Computed values

The Cs_Ba defect in Ba-Zn-Ga compound BaZnGa (P63/mmc, no. 194) (1-in-8 replacement) was studied in r2SCAN meta-GGA, where its substitution energy E_sub equals 1.77 eV. Re substituting for Ir in Ir (I4/mmm) (1 in 36) was studied in vdW-DF-cx (remark: doubtful: it includes the strain energy of another functional's geometry), where its substitution energy E_sub equals -0.71 eV. Within DFT (PBEsol), the Pb_Nb defect in L21 NbRu2Al (1-in-8 replacement) is found to have a substitution energy E_sub of 2.72 eV. Within PET-OMAD-S (machine-learned potential), the Sn_Sb defect in lanthanum rhodium antimonide (La6RhSb2) (P31m, no. 157) (1-in-6 replacement) is found to have a substitution energy E_sub of 0.81 eV. Pb substituting for Sb in a sheet of ScSbSe3 (1 in 4) was studied in DFT-LDA (remark: doubtful: it includes the strain energy of another functional's geometry), where its substitution energy E_sub equals 0.00 eV. Er substituting for Nb in ilmenite-type LiNbO3 (R-3) (1 in 8) was studied in DFT (PBEsol) (remark: doubtful: the cells may differ in a second way, such as a distortion that only some of them made, so their differences needn't come from the stated change), where its substitution energy E_sub equals 3.51 eV. Within MACE-MPA-0 (machine-learned potential), the La_Ca defect in Ba-Ca compound Ba3Ca (C2/m, no. 12) (1-in-8 replacement) is found to have a substitution energy E_sub of 0.54 eV. Al substituting for In (site 1 of 2) in In2SnS5 (P1) (1 in 8) was studied in HSE06 hybrid DFT, where its substitution energy E_sub equals -1.24 eV. As substituting for N (site 3 of 3) in Mg2GaPN4 (Pmn21) (1 in 16) was studied in r2SCAN meta-GGA (remark: doubtful), where its substitution energy E_sub equals 2.82 eV. Within DFT (PBEsol), the S_O defect (5-fold site) in rubidium lithium chromium oxide (RbLiCrO4) (P63, no. 173) (1-in-24 replacement) is found to have a substitution energy E_sub of 2.58 eV. Sr substituting for Na in KNa2BO3 (Pmmn) (1 in 8) was studied in DFT (PBEsol), where its substitution energy E_sub equals 0.34 eV. The Ni_Co defect in vanadium manganese cobalt silicide (V2Mn3CoSi2) (R3m, no. 160) (1-in-4 replacement) was studied in r2SCAN+rVV10, where its substitution energy E_sub equals 0.48 eV. Within r2SCAN+SOC, the Hf_Sc defect in scandium niobium silicide (Sc2NbSi2) (P4/mbm, no. 127) (1-in-12 replacement) (remark: doubtful: it includes the strain energy of another functional's geometry) is found to have a substitution energy E_sub of -0.37 eV. Si substituting for Ga in ScTaGa (P4/nmm) (1 in 8) was studied in MS1 (remark: doubtful: it includes the strain energy of another functional's geometry), where its substitution energy E_sub equals -0.40 eV. The Ga_Ge defect in strontium palladium silver germanide (SrPdAgGe2) (I-4m2, no. 119) (1-in-10 replacement) was studied in r2SCAN+D3(BJ), where its substitution energy E_sub equals 0.02 eV. Within optB86b-vdW, the Se_O defect (4-fold site) in orthorhombic perovskite YGaO3 (1-in-24 replacement) (remark: doubtful: it includes the strain energy of another functional's geometry) is found to have a substitution energy E_sub of 6.09 eV.